Computed values

transition-state theory on r²SCAN+rVV10 predicts that the reaction O-H* + SiCl4 → O-SiCl3* + HCl on amorphous HfO2 surface with an OH density of 6.7 nm⁻² (surface cell area 1.19 nm², p = 10 Pa) (remark: not checked against measurements; one patch of a glass that a learned potential made) has an Arrhenius activation energy for desorption of the gaseous product at 250 °C of 0.24 eV, a log10 of the pre-exponential of the product desorption step in s⁻¹ at 250 °C of 14.9 and a log10 of the desorption rate constant of the gaseous product in s⁻¹ at 250 °C of 12.6.